Computed values

According to DFT (r2SCAN), Li3Co4O8 (P-3m1) has a volumetric mass density of 5.11 g cm⁻³, a ΔE vs. competing phases of 38 meV per atom, a cohesive energy (E_coh) of 4.70 eV/atom and a N(EF) of 0.17 per eV per atom. At the r²SCAN+U level, Na7Fe3O10 (C2/m) shows a volumetric mass density of 3.75 g cm⁻³.